Calculated properties

[DFT (r2SCAN)] amorphous In-Ga-Zn oxide (In:Ga:Zn = 2:1:1), O atom (bonded to 3 In and 1 Zn; 2.76 Å from the defect) at interstitial H (charge -1; as H on metal; nearest metals In at 1.8 Å, Ga at 2.6 Å, Zn at 2.7 Å, Zn at 2.7 Å and In at 2.7 Å) (remark: not checked against measurements; a learned potential made the glass; usually not the lowest form at this charge; includes a lasting rearrangement of the glass; without the cell's charged background, about 0.2 eV higher per unit of positive charge; with the core hole its sign may differ): initial-state contribution to the O 1s binding energy shift from the average over O atoms in the defect-free film = -0.04 eV, initial-state O 1s core-level shift (CLS) from the same atom's binding energy in the pristine structure = -0.34 eV
[PBEsol ΔSCF on r²SCAN+rVV10 geometries] gaseous tris(ethylcyclopentadienyl)yttrium (Y(EtCp)3), Y atom (bonded to 15 C), isolated, in vacuum (remark: its lab check passed, but lacked some of these elements; less sure for a transition metal in a compound): core-level Y 3d5/2 binding-energy shift (relative to Y bonded to 15 C in gaseous YCp3) = -0.37 eV
[r²SCAN+rVV10] non-crystalline Al2O3 with 7.2 surface OH groups per square nanometer, reaction [C2H3O2]* + MoCp2H2 → H* + [C2H3O2]MoH(C5H5)2* (MoCp2H2 = bis(cyclopentadienyl)dihydridomolybdenum) at a full inhibitor layer of acetic acid (bound by AcOH + OH* → C2H3O2* + H2O; 5.4 per nm²), surface cell area 1.11 nm² (remark: not checked against measurements; one patch of a glass that a learned potential made; other bonds change too; the reference layer relaxed to a lower form; the slab has a lower form): E(adsorbed products) − E(separated reactants) = 1.33 eV
[hybrid DFT (HSE06)] polar orthorhombic (Pca21) Hf0.5Zr0.5O2 with Ge on 6.25% of the cation sites, stress-free, one quasi-random Hf15Zr15Ge2O64 cell (remark: not checked against measurements): unit-cell parameter a = 5.297 Å, unit-cell dimension along the b axis = 5.022 Å, c = 5.059 Å
[HSE06 on r²SCAN geometries] amorphous Ga-Zn mixed oxide with a molar Ga-to-Zn ratio of 1:5, Zn atom (bonded to 4 O; 3.44 Å from the defect) at interstitial H (charge -1; as H on metal; nearest metals Zn at 1.6 Å, Zn at 1.7 Å, Zn at 3.2 Å, Zn at 3.2 Å and Zn at 3.2 Å) (remark: such values missed their lab check; a learned potential made the glass; usually not the lowest form at this charge): QCC C_Q for Zn-67 = -15.0 MHz
[r²SCAN+rVV10] surface formed by adsorbing HCl on bare rutile TiO2(110) at an areal density of 0.9 nm⁻², 1.15 nm² supercell (remark: sensitive to the slab's thickness): ⟨q_Bader⟩ before modification, surface O sites taking up 1 added H = -1.04 e, post-modification mean Bader charge of surface O bound to 1 added H = -1.24 e, mean d(O–Ti) of intact back bonds, pre-modification, surface O receiving 1 added H = 1.818 Å, average backbond length to Ti after the modification for surface O bound to 1 of the added H (intact backbonds only) = 2.006 Å
[ωB97M-V//r²SCAN+rVV10] OH adsorbed on Si(100)-(2×1), with one H on each dimer atom, coverage 0.85 per nm², intact (remark: not checked against measurements; a bond of the surface opens): adsorption energy, defined as E(adsorbate/surface) − E(surface) − E(free adsorbate) = -2.54 eV
[HSE06 ΔSCF on r²SCAN+rVV10 geometries] non-crystalline InGaZnO4 carrying 6.9 OH per nm² of surface, N atom (bonded to 2 C and Sn; accepting an H bond from O) of intact adsorbed Sn(NMe2)4, at a coverage of 0.86/nm² (remark: not checked against measurements; one small patch, and a learned potential made the glass; the surface is metastable, as it has a lower form; at best metastable, as a reacted form is lower): N 1s core-level shift (CLS) referenced to N with 2 C and one Sn as bonded neighbors in the isolated Sn(NMe2)4 molecule = 0.18 eV
[rev-vdW-DF2 with HSE06 band edges] sinoite (Si2ON2), N-site S (SN), chemical potentials referenced to the elemental phases (remark: not converged with the cell's size; not checked against measurements): formation energy ΔE_f with the Fermi level at the center of the bandgap = 3.58 eV, thermodynamically stable charge state at E_F = E_VBM + E_g/2 = 1 e
[rev-vdW-DF2] the reaction MoOBr* → MoBr* + O* on Mo(111): breaking Mo-O bond distance at the TS = 2.96 Å, ν‡ (magnitude of the imaginary frequency, fixed slab) = 101 1/cm, q_Bader(ads) at the TS = -1.38 e, ΔZPE‡ (forward) = -0.02 eV
[rev-vdW-DF2 on r²SCAN+rVV10 geometries] a-Si:H supercell of composition H12Si108 (hydrogen atomic fraction 10%), one CH4 molecule, most stable site in a single supercell, center 2.25 Å from the nearest unperturbed host atom, shortest guest–host distance d(H–H) = 2.07 Å (remark: not checked against measurements; a learned potential made the glass): insertion energy (from the gas phase, negative when bound) = 0.07 eV
[PBEsol (partly with r²SCAN force constants) + T-matrix and Boltzmann transport] ZB InP, interstitial Ni (Ni_{i}), charge state q = 0 (remark: the same calculation in r2SCAN missed its lab check): κ_ph (T = 300 K, n_def = 1 × 10¹⁷ cm⁻³) = 50.9 W/(m K), lattice thermal conductivity at room temperature for a defect concentration of 1 × 10¹⁸ cm⁻³ = 48.7 W/(m K), κ_lat(300 K) at a defect concentration of 1×10¹⁹ cm⁻³ = 37.0 W/(m K), 300 K lattice thermal conductivity at a defect density of 1E20 cm-3 = 19.4 W/(m K), lattice thermal conductivity at room temperature for a defect concentration of 1 × 10²¹ cm⁻³ = 9.43 W/(m K)
[HSE06 ΔSCF on r²SCAN geometries] amorphous In-Zn mixed oxide with a molar In-to-Zn ratio of 1:1, O atom (neighbours Zn at 1.94 Å (which has 4 O), Zn at 1.97 Å (4 O), In at 2.13 Å (6 O); 2.43 Å from the defect) at an O vacancy (charge +2; the missing O was bonded to 4 In; nearest metals In at 2.1 Å, In at 2.3 Å, In at 2.3 Å, In at 2.6 Å and Zn at 3.0 Å) (remark: not checked against measurements; a learned potential made the glass; without the cell's charged background, about 0.2 eV higher per unit of positive charge): O 1s XPS binding energy shift vs. the mean over O atoms in the defect-free film = -0.70 eV
[DFT (r2SCAN)] the Ir2Si-terminated MnP-type IrSi(101) / 4 atomic planes of hcp Ru(0001) / Ir2Si-terminated MnP-type IrSi(101) junction, listed from the bottom up, matched at 3:12:3 surface cells, strained by up to 2.8%, close-packed rows parallel, the two leads aligned (remark: this method missed its lab check; an idealized interface; a lower structure may exist): adhesion work at the Ru/top IrSi interface = 3.81 J m⁻²
[BEEF-vdW on rescaled rev-vdW-DF2 geometries] S adsorbed on Al/Sc-terminated Al3Sc(111), most favorable site, 1.1 S atoms nm⁻² (remark: the same calculation in rev-vdW-DF2 missed its lab check on pure metals): sulfur chemisorption energy (gas reference: H2S minus H2, exothermic negative) = -2.13 eV
[DD-PBE0] self-trapped holes (a peroxide at charge +2) in amorphous In-Ga-Zn oxide (In:Ga:Zn = 5:1:6), on atoms within a few Å of an O site at the top of the valence band, originally bonded to Zn at 1.89 Å, Zn at 1.93 Å, Zn at 1.95 Å, Zn at 2.04 Å (remark: a learned potential made the glass; not checked against measurements, and a related check on crystals missed; one site in one model): transition level (2+/0) below E_c = 1.76 eV, transition level (2+/0) above E_v = 1.19 eV
[DFT (LDA)] wurtzite AlN with Mg on 16.7% of the cation sites and Sn on 16.7% of the cation sites, stress-free, one quasi-random Al32Mg8Sn8N48 cell (remark: the same calculation in r2SCAN+rVV10 missed its lab check): high-frequency relative permittivity ε_∞ perpendicular to c = 5.05, electronic dielectric constant along [0001] = 5.32
[PBE0-D3(BJ)] gas-phase reaction Sn(NMe2)4 + H2S → Sn(NMe2)3(SH) + HNMe2: modulus of the imaginary harmonic frequency of the transition structure = 688 1/cm, transition-state S-H bond length (bond being broken) = 1.583 Å, transition-state Sn-N bond length (bond being broken) = 2.112 Å, transition-state N-H bond length (bond being formed) = 1.354 Å, transition-state Sn-S bond length (bond being formed) = 3.767 Å
[B2GP-PLYP-D3(BJ)//ωB97X-D3(BJ)] gaseous PCl2(NEt2), name: dichloro(diethylamino)phosphine (remark: not checked against measurements): VIE = 9.08 eV, adiabatic electron affinity E_ea = 0.82 eV, anion VDE = 3.05 eV
[rev-vdW-DF2] NH2 overlayer on Ru(0001), supercell area of 1.02 nm² (remark: lies above a mixture of thinner and denser layers in rev-vdW-DF2): eΦ at an adsorbate coverage of 5.9 per nm² = 3.20 eV, average Bader charge per adsorbate at a coverage of 5.9 nm⁻² = -0.37 e
[ωB97M-V//ωB97X-D3(BJ)] gaseous Mn(OAc)2⁻, septet, anion of: bis(acetato)manganese (remark: a ground state's spin is unsure): E_elec(S=2) − E_elec(S=3) = -0.11 eV
[CCSD(T)//ωB97X-D3(BJ)] fragmentation of an isolated HfF2(NH2) molecule into HfF2⁻ and NH2 upon electron attachment (remark: not checked against measurements): thermochemical threshold E_th(0 K) = 3.47 eV
[a collision-limit estimate on CCSD(T)//PBE0-D3(BJ) with Lindemann falloff] gas-phase reaction C2H4 → CH2CH + H (remark: not checked against measurements): upper bound on the rate constant as log10(k/s⁻¹), 300 °C, 100 Pa N2 = -26.7
[BEEF-vdW on rescaled rev-vdW-DF2 geometries] Ru_Ir in IrAl(110) (Al/Ir-terminated, site depth 2.3 Å) (remark: the same calculation in rev-vdW-DF2 missed its lab check on pure metals): E_f(Ru_Ir) with respect to solid Ru and Ir = 0.31 eV, energy change on moving the impurity to this site from an equivalent site 4.4 Å below the surface = 0.20 eV
[transition-state theory on r²SCAN+rVV10] β-Si3N4(0001) with 6.0 OH/nm² and 6.0 NH/nm², (cyclopentadienyl)trimethoxohafnium adsorbed, surface cell area 1.50 nm² (remark: not checked against measurements; the slab has a lower form): Arrhenius activation energy E_a,des for desorption of the intact molecule, T = 250 °C = 1.19 eV, log10 of the prefactor of molecular desorption in s⁻¹ at 250 °C = 21.8, log10 of the molecular desorption rate constant in s⁻¹ at 150 °C = 7.6, log10 of the molecular desorption rate constant in s⁻¹ at 250 °C = 10.3, log10 of the molecular desorption rate constant in s⁻¹ at 350 °C = 12.1
[CCSD(T)//ωB97X-D3(BJ)] the gas-phase dissociative ionization e⁻ + POCl2 → PCl2⁺ + O + 2 e⁻ (remark: not checked against measurements): thermochemical threshold E_th(0 K) = 13.39 eV
[r²SCAN with HSE06 band edges] 3C-SiC, Si-site vanadium, chemical potentials referenced to the elemental phases (remark: not checked against measurements): formation energy ΔE_f with the Fermi level at the center of the bandgap = 1.63 eV, thermodynamically stable charge state at E_F = E_VBM + E_g/2 = 1 e
[B2GP-PLYP-D3(BJ)//ωB97X-D3(BJ)] the gas-phase dissociative ionization e⁻ + BiBr3 → BiBr2⁺ + Br + 2 e⁻ (remark: not checked against measurements): thermochemical threshold E_th(0 K) = 10.60 eV
[RPBE//rev-vdW-DF2] atomic Cl adsorbed on Al-terminated θ-CuAl2(001) precovered with 5.5 Cl per nm², supercell area of 1.46 nm² (remark: the same calculation in rev-vdW-DF2 missed its lab check on clean surfaces): energy of adsorption (negative = exothermic) = -2.85 eV, change in adsorbate binding energy from the clean surface (positive = weakened, negative = strengthened) = 0.73 eV
[transition-state theory on rev-vdW-DF2//r²SCAN+rVV10] bare rhodium(111), reaction aniline → NHPh* + H* (by N-H scission), in-plane cell area 0.99 nm², pressure of the gas 10 Pa (remark: this method missed its lab check on sticking probabilities; its electronic state is in doubt; r2SCAN+rVV10's magnetism here may be an artefact): Arrhenius activation energy referenced to the adsorbed state at 250 °C = 0.89 eV, log10 of the forward rate constant from the adsorbed state (s⁻¹) at 250 °C = 5.1, log10 of the reverse rate constant in s⁻¹ at 250 °C = 6.3, decadic logarithm of the reaction probability per incident molecule at 250 °C = 0.0
[PBE0-D3(BJ)//ωB97X-D3(BJ)] electron-impact fragmentation of Ni(CO)2(PF3) gas into the positive ion Ni(CO)2⁺ and the negative ion PF3⁻ (remark: not checked against measurements; the double hybrid and the other functionals disagree): thermochemical threshold E_th(0 K) = 9.03 eV
[DFT (r2SCAN)] V_O with added Cl near the a-SiO2/a-InGaZnO4 interface, a-InGaZnO4 side of interface 1, d = 3.3 Å (remark: one site in one model; includes a wider rearrangement of the stack; not checked against measurements): E_bind of Cl (isolated-atom reference, positive = stable against loss of the atom), same charge +1 with and without the atom = 3.15 eV